crystal & space group & case & functional & remark & result \\
\hline
GaBPAs & R3m, #160 & - & M06-SX & - & computed band gap E_g 0.71 eV \\
WCoFe6 & Fmmm & - & PET-OMat-S (machine-learned potential) & - & lowest optical-branch frequency at the BZ center (negative for an imaginary mode) 88.80 cm^-1 \\
Ni-Ag-Cu-Al compound Ni2AgCuAl6 & P3m1, #156 & [0001], [11-20] shear strain component = +3% & r2SCAN meta-GGA & - & average nearest-neighbor distance ⟨d_NN⟩ 2.408 Å; shortest Cu nearest-neighbour distance 2.430 Å; distance from copper to the furthest atom in its first coordination sphere 2.907 Å \\
CH3Cl3Sn & Pnma & at 2 GPa & rVV10 & doubtful & directional harmonic mean hole mass ⟨1/m_h*⟩⁻¹ 1.339 mₑ \\
Ru-Ir-Co compound Ru3Ir4Co & Amm2, #38 & +1.5% uniaxial deformation along [100] & r2SCAN meta-GGA & - & cell volume per atom 13.6 Å³/atom \\
ordered W0.25Mo0.75 & Fm-3m, #225 & at 5 GPa & vdW-DF2 & - & cell volume per atom 16.5 Å³/atom \\
VZrPt2S8 (vanadium zirconium platinum sulfide) & P3m1, #156 & - & optPBE-vdW & - & cell volume per atom 20.5 Å³/atom \\
NpGa3 & Pm-3m & - & r2SCAN meta-GGA & - & ΔH_f -0.38 eV/atom \\